With r2SCAN+rVV10, we obtain for Sr2CaYTe4 in P2/m a colour CIELAB (L*) of 47, a colour CIELAB (a*) of 0.00, a colour CIELAB (b*) of -11 and a colour CIELAB (C*) of 11. Calculations on Pd5Ge in C2/m with r2SCAN yield a colour CIELAB (L*) of 80, a colour CIELAB (a*) of 1, a colour CIELAB (b*) of 4 and a colour CIELAB (C*) of 5. Calculations on As1 Bi1 Ca4 N1 in Cmcm, No. 63 with r2SCAN+rVV10 yield a colour CIELAB (L*) of 45, a colour CIELAB (a*) of -4, a colour CIELAB (b*) of -18 and a colour CIELAB (C*) of 18. With r2SCAN, we obtain for Ca2 Ir1 La1 in Pnma, No. 62 a colour CIELAB (L*) of 76, a colour CIELAB (a*) of 1, a colour CIELAB (b*) of 3 and a colour CIELAB (C*) of 4.